Simulation summary

HSE06 hybrid DFT gives VInF3 (Pm-3m) a magnetic moment per atom of 0.00 μ_B/atom.